First-principles data

Formula; System; Theory; Remark; Result
GaN:In (8.33 cat%), layered hexagonal structure with the layers fixed flat; clamped to the wurtzite phase's (0001) plane at -2% biaxial strain, one quasi-random Ga44In4N48 cell; r2SCAN+rVV10; -; "ECN(Ga) 3.1; average length of bonds to Ga 1.838 angstrom; ECN(In) 3.5; average length of bonds to In 2.060 angstrom; ECN(N) 3.0; average length of bonds to N 1.844 angstrom"
W(CH3) adsorbed on Si-terminated tetragonal WSi2(112) precovered with 4.8 CH per nm²; 1.24 nm² cell; r2SCAN+rVV10//rev-vdW-DF2; "the same calculation in rev-vdW-DF2 missed its lab check on clean surfaces; the surface itself rearranges"; "formation energy, ΔE_form, using solid W, CH₄ gas and H₂ gas as references 0.86 eV; adsorption energy penalty vs. the clean surface (positive = weaker binding) -0.10 eV"
alpha-quartz silicon dioxide; Tc replacing Si, net spin 4 μB at charge -1 and 3 μB at charge -2; DD-r2SCAN; -; "mass-weighted displacement ΔQ between charge states -1 and -2 3.37 amu^½ Å; max. atomic displacement, -1/-2 0.35 angstrom"
oxygen-vacancy–nitrogen complex near the interface of m-HfO₂(001) grown on a-SiO₂; 2.5 Å into the monoclinic HfO2 from interface 1; r²SCAN; "one site in one model; a metastable level in HSE06; the same calculation in HSE06 missed its lab check"; "Fermi level above the monoclinic HfO₂ VBM at which charge states +2 and +1 have equal formation energy 1.12 eV; Fermi level above the monoclinic HfO₂ VBM at which charge states +1 and 0 have equal formation energy 0.97 eV; Fermi level above the monoclinic HfO₂ VBM at which charge states 0 and -1 have equal formation energy 0.79 eV"
Si-N bond-breaking reaction in wet etching of silicon nitride by aqueous H₃PO₄ plus H₃O⁺ (cluster model Si(OH)₃-NH₂); 3 further explicit waters, etchant at 1 mol/L, its parts already together, associative path; r2SCAN-D4/SMD//B3LYP-D4; this method missed its lab check; "activation free energy from the separated reactants to the first transition state (Si–O bond formation) at 25 °C -10.0 kJ/mol; Gibbs free energy of the intermediate (adduct) relative to the separated reactants at 25 °C -38.2 kJ/mol; ΔG(separated reactants → TS2) for Si–N bond cleavage with transfer of hydrogen at 25 °C -14.9 kJ/mol; Gibbs free energy of the product complex relative to the separated reactants at 25 °C -89.2 kJ/mol"
reaction Ni(iPr-amd)2* → Ni(iPr-amd)* + iPr-amd* on Al/Ni-terminated NiAl(110) precovered with 7.3 CH3 per nm²; 1.64 nm² cell, iPr-amd: N,N'-diisopropylacetamidinate; rev-vdW-DF2; "this method missed its lab check on clean surfaces' barriers; the barrier may be too high, as the path starts above the reactants' lowest state; the clean surface was searched harder than the layer; only an estimate, as no saddle converged; it binds differently on the clean surface"; TS energy shift, covered minus clean surface, gas-referenced 3.50 eV
gallium zinc oxide (amorphous, 1 Ga per 5 Zn); "Zn atom (bonded to 4 O; 2.67 Å from the defect) at interstitial H (charge +1; as a hydroxyl; nearest metals Zn at 2.5 Å, Zn at 2.6 Å, Zn at 2.6 Å, Zn at 2.7 Å and Zn at 2.7 Å)"; r²SCAN; "not checked against measurements; a learned potential made the glass; includes a lasting rearrangement of the glass; without the cell's charged background, about 0.2 eV higher per unit of positive charge; with the core hole its sign may differ"; "Zn 1s BE shift (initial state only) vs. mean Zn BE of the defect-free film 0.33 eV; initial-state Zn 1s core-level binding energy shift relative to the same atom in the defect-free structure -0.03 eV"
clean Si₀.₅Ge₀.₅(001)-(2×1), coherently strained to the Si lattice constant (−2.0%); reaction Se (adatom) + Si (top layer) → Se (top layer) + Si (adatom) (an adatom's exchange into the top layer), 2.36 nm² cell; RPBE//r2SCAN+rVV10; "not checked against measurements; one random arrangement of the alloy"; "reaction barrier 1.64 eV; reverse activation barrier Ea(rev) 1.25 eV"
the aqueous cleavage of the Si-Ge bond of Si(GeH3)2(OH)-GeH3 (a cluster model of SiGe) by NH2O⁻; 3 further explicit waters, etchant at 1 mol/L, associative path; ωB97M-V/C-PCM//B3LYP-D4; "this method missed its lab check; the change with temperature is unreliable; ωB97M-V's barriers for Ge and SiGe are far above those from measured etch rates"; log10 k (Eyring, per bond, k in s⁻¹, 80 °C, 1 M etchant) 7.0
gaseous tBu-amd; name: the neutral radical of the N,N'-di-tert-butylacetamidinato ligand; binary-encounter-Bethe (BEB) theory on G0W0 levels//ωB97X-D3(BJ); this method missed its lab check; maximum total electron-impact ionization cross section 33.0 Å²
amorphous Ga-Zn oxide (Ga:Zn = 5:1); "O atom (neighbours Ga at 1.84 Å (which has 4 O), Zn at 2.04 Å (3 O), Zn at 2.06 Å (4 O), Zn at 2.10 Å (5 O); 2.65 Å from the defect) at an O vacancy (charge 0; the missing O was bonded to 1 Ga and 2 Zn; nearest metals Ga at 1.5 Å, Zn at 1.6 Å, Zn at 2.5 Å, Ga at 3.2 Å and Ga at 3.5 Å)"; LAK ΔSCF on r2SCAN geometries; "not checked against measurements; a learned potential made the glass"; O 1s XPS binding energy shift vs. the mean over O atoms in the defect-free film -0.12 eV
bare Rh(111) surface; "surface Rh atom (bonded to H and 9 Rh, and to C of the adsorbate; 0.1 Å above the adsorbate-free surface's top heavy atom) beside the adsorbed product of the step NMe2* → MeN=CH2* + H* (earlier: NMe2 is adsorbed alone), coverage 1.01 per nm²"; r2SCAN on r2SCAN+rVV10 geometries; the product may have lower forms; "atoms-in-molecules (AIM) charge on Rh in the ground state 0.11 e; Q_Bader of Rh (final state, incl. core-hole charge) -0.03 e"